Computed values

Formula  System  Theory  Remark  Passivation reaction energy at the midgap Fermi level of amorphous InGaZnO₄, chemical potential set by H₂ molecules (negative if exothermic) [eV]
V_O + H near the interface of a-SiO₂ on a-InGaZnO₄  d_int = 6.4 Å (in a-InGaZnO₄, from interface #1)  r2SCAN  one site in one model; a nearby site is lower; a lower state of another sort isn't counted; a lower structure may be missing; the passivant doesn't stay bonded at the defect; includes a wider rearrangement of the stack; an unsure charge correction; not checked against measurements  -2.27